Computed values

Na4RuO4 (I4/m)
functional: r2SCAN
remark: the magnetic order is undecided
magnetic moment: 0.0 Bohr magnetons per atom

nickel rhodium arsenide (NiRhAs) (P4/nmm)
functional: r2SCAN
ΔE (half-Heusler): -76 meV atom⁻¹